Computed values

H interstitial (H_i) near the interface, nitrided SiO₂ on 4H-SiC polar faces, 4.7 Å into the 4H-SiC from interface 2, the C face, (000-1), of 4H-SiC against nitrided SiO2, bonded to 1 C at charge +1, bonded to 4 Si at charge -1 / HSE06 (remark: one site in one model; its depth differs with its charge; this method missed its lab check) / trap energy ET − EV for the +1/-1 transition, with EV of 4H-SiC: 1.81 eV / EC − E(+1/-1) for 4H-SiC: 1.32 eV / E(+1/-1) − EV, with EV of amorphous SiO₂: 4.14 eV / EC − Et (+1/-1, a-SiO₂): 3.34 eV
V-substituted InGaZnO₄ (R3m, 11.1% of the In sublattice, 1.4×10²¹ cm⁻³), periodically doped crystal, Ga and Zn segregated by layer, neutral dopants in a Cs configuration, cell held at the pristine r2SCAN size and shape, no spin-orbit interaction / TASK on r²SCAN geometries (remark: not checked against measurements; another form is close in energy, and other methods may prefer it; the relaxation didn't fully converge) / average energy of the lowest minority-spin V d-like level in the conduction band referenced to the VBM: 4.50 eV / low-energy edge of the first minority-spin vanadium d level in the conduction band, referenced to the valence band top: 4.40 eV / minority-spin lowest V d band top in the conduction band, referenced to the valence band maximum: 4.57 eV / occupation of the lowest V d level in the conduction band in the minority-spin channel: 0.0 % / V weight of the lowest minority-spin V d level in the conduction band: 76 %
gas-phase oxidative addition Rh(EtCp)(CO) + H2S → RhH(EtCp)(SH)(CO) / ωB97X-D3(BJ) / internuclear distance R(S-H) of the ruptured bond in the reaction product: 2.64 Å / Mayer bond order of the broken S-H bond in the product: 0.04 / interatomic distance R(Rh-S) of the newly created bond in the product: 2.33 Å / MBO(Rh–S) for the new bond in the product: 0.94 / interatomic distance R(Rh-H) of the newly created bond in the product: 1.54 Å / MBO(Rh–H) for the new bond in the product: 0.85
indium gallium oxide (amorphous, 1 In per 2 Ga), Ga atom (bonded to 5 O; 3.40 Å from the defect) at an O vacancy (charge 0; the missing O was bonded to 2 In and 1 Ga; nearest metals Ga at 1.5 Å, In at 1.8 Å, In at 2.3 Å, Ga at 3.4 Å and Ga at 3.4 Å) / HSE06 on r²SCAN geometries (remark: such values missed their lab check; a learned potential made the glass) / ⁷¹Ga NMR quadrupolar coupling parameter C_Q: 27.7 MHz
AlN, Os_Al defect, spin-polarized, total moment 0 μB at charge state +1 and 1 μB at charge state 0 / HISS / mass-weighted lattice relaxation ΔQ between the +1 and 0 charge states: 1.45 amu^½ Å / largest atomic displacement between the +1 and 0 charge states: 0.14 Å
InGaZnO₄ in the amorphous state, Zn atom (bonded to 4 O; 3.58 Å from the defect) at an O vacancy with one H 2.1 Å away (charge -1; as H on metal; the missing O was bonded to 1 Ga and 2 Zn; the metals nearest to the vacant site are Zn at 1.4 Å, Ga at 1.6 Å, Zn at 2.8 Å, Zn at 3.4 Å and Zn at 3.6 Å) / HSE06 on r²SCAN geometries (remark: such values missed their lab check; a learned potential made the glass; metals trap two of the electrons, and in HSE06 such forms are almost never as stable as charge +1) / C_Q (e²qQ/h) of ⁶⁷Zn: 44.6 MHz
Si dangling bond (backed by three C) with added OH near the interface of Al2O3 on 4H-SiC(0001), 0.9 Å into the 4H-SiC from its (0001) silicon-face interface with Al₂O₃ (interface 1) / HSE06 (remark: one site in one model; the site was built around H, so may be tight; a lower structure may be missing; its depth differs with its charge; not checked against measurements) / passivation reaction energy (negative if exothermic) exchanging atoms with O2 molecules and H2 molecules (Fermi level at mid-gap of 4H-SiC): -5.27 eV / passivation energy ΔE_pass with H₂O as precursor and 1/2 H₂ as by-product (negative = exothermic), EF at midgap of 4H-SiC: -2.65 eV
t-Hf₀.₅Zr₀.₅O₂ (100) slab in vacuum (P42/nmc, 8 cation layers), indices defined for lattice constants 3.6, 3.6, 5.2 Å, hafnium and zirconium occupying alternate planes, double-sided adsorption with 1 HF per side in a 37 Å² cell / HSE06 on r²SCAN+rVV10 geometries (remark: not checked against measurements; it may have no barrier to the lower form; only metastable) / specific surface energy (mean of both faces, relative to the crystal and free HF at 0 K): 0.36 J m⁻² / energy measured from the monoclinic (P21/c) bulk and a reservoir of free HF at 0 K: 228.5 meV per cation
reaction Pt(Cp)* + O* → Pt(cyclo[CCHCHCHCH])* + OH* on Pt(111) / harmonic transition-state theory on rev-vdW-DF2 (remark: this method missed its lab check on barriers) / log10 of the forward reaction rate per site in s⁻¹ at unit coverages and 200 °C: 1.2 / log10 of the forward reaction rate per site in s⁻¹ at unit coverages and 300 °C: 3.0 / log10 of the forward reaction rate per site in s⁻¹ at unit coverages and 400 °C: 4.3
monoclinic HfO2 [P21/c], S on O's site next to interstitial Cu, charge +2, spin 1/2, on the O site with 3 Hf at a mean 2.08 Å, about C1 symmetry, nucleus: O with 3 Hf at 2.08 to 2.10 Å, 4.67 Å from the atom with the most spin / HSE06 / ¹⁷O isotropic hyperfine coupling constant: -5.28 MHz / electron–nuclear dipolar coupling constant T for ¹⁷O (A∥ = A_iso + 2T): -2.17 MHz / quadrupolar coupling constant χ of oxygen-17: -1.25 MHz / asymmetry parameter of the electric-field-gradient (EFG) tensor: 0.66 / spin-up minus spin-down electron count in the atom's Voronoi cell: 0.013 electrons / s-orbital spin population in the atom's PAW sphere: 0.001 electrons
tetragonal ordered Mg₀.₅Zn₀.₅Se [#115], Nb_Zn defect, alloy with ordered site occupancies / DD-RSH-CAM / highest stable charge q: 3 e / lowest thermodynamically stable charge state: 0.00 e
fluorinated α-Al₂O₃(0001) with 15.3 F/nm², reaction Al(OiPr)3* → Al vacancy + Al(OiPr)3(g) at a top Al atom (originally bonded to 3 O and 3 F), A = 1.37 nm² per surface cell / r²SCAN+rVV10 (remark: not checked against measurements; a state may be metastable) / etch product desorption energy: 3.56 eV
*CHCCHCHCHC decomposition to *CHCHCHC + *CHC over the Ni/Si-terminated (010) facet of NiSi (lattice constants b < a < c) / harmonic transition-state theory on RPBE//rev-vdW-DF2 (remark: the surface itself rearranges; a much lower path may exist) / decadic logarithm of the forward rate coefficient in s⁻¹ at 200 °C: -6.1 / decadic logarithm of the forward rate coefficient in s⁻¹ at 300 °C: -2.7 / decadic logarithm of the forward rate coefficient in s⁻¹ at 400 °C: -0.3 / log₁₀(k_−1/s⁻¹), reverse step, per site with θ = 1 for each reacting adsorbate, T = 300 °C: 2.0
atomic Cl adsorbed on Co/Si-terminated CoSi(100) precovered with 1.9 (EtCp) per nm², 1.56 nm² cell / rev-vdW-DF2 (remark: this method missed its lab check on clean surfaces) / energy of adsorption (negative = exothermic): -3.57 eV
gas-phase PF₃ elimination from Fe(CO)₃(PF₃)⁻ yielding Fe(CO)₃⁻ / ωB97M-V//ωB97X-D3(BJ) (remark: not checked against measurements; a ground state's spin is unsure) / E_diss at 0 K: 2.14 eV
cubic Ta [#229], Li impurity / PBEsol on r²SCAN geometries (remark: the same calculation in r2SCAN missed its lab check on differences between solutes) / equilibrium activation energy for diffusion by the vacancy mechanism, relative to its most stable site: 3.85 eV